According to WC, neutral interstitial H in trigonal ordered Ga₀.₅Al₀.₅P (P3m1, no. 156) (36-atom cell, from the pure elements) (remark: doubtful: it includes the strain energy of another functional's geometry) has a formation enthalpy of 1.96 eV. According to SevenNet-0+D3(BJ) (machine-learned potential), a neutral vacant In site (site 4 of 4) in monoclinic ordered Al₀.₄In₀.₄Ga₀.₂P (Pm, no. 6) (40-atom cell, from the pure elements) has a formation enthalpy of 2.78 eV. At the PET-OMat-S (machine-learned potential) level, a neutral Te-on-Re antisite in ReSTe (I-4m2) (24-atom cell, from the pure elements) shows a formation enthalpy of 3.80 eV. According to MACE-MPA-0 (machine-learned potential), neutral interstitial Ga in monoclinic Ga2 Ni1 S4 (C2/m, no. 12) (28-atom cell, from the pure elements) (remark: doubtful: it includes the strain energy of another functional's geometry) has a formation enthalpy of 0.25 eV. According to PBEsol, neutral interstitial Si in trigonal C1 Si1 (P3m1, no. 156) (40-atom cell, Si-rich) has a formation enthalpy of 9.01 eV. At the PBE level, a neutral vacant Cs site in cubic ordered CsCd₀.₅Hg₀.₅F₃ (Fm3̄m, no. 225) (30-atom cell, from the pure elements) shows a formation enthalpy of 5.52 eV. At the optB88-vdW level, a neutral vacant Se site (site 1 of 5) in monoclinic Hf3 S1 Se5 (Cm, no. 8) (27-atom cell, from the pure elements) (remark: doubtful: it includes the strain energy of another functional's geometry) shows a formation enthalpy of 3.58 eV. According to LCBOP (force field), the neutral vacancy (site 1 of 2) in graphite (C) (P6₃/mmc, no. 194) (36-atom cell, from the pure elements) (remark: doubtful: it includes the strain energy of another functional's geometry) has a formation enthalpy of 7.94 eV.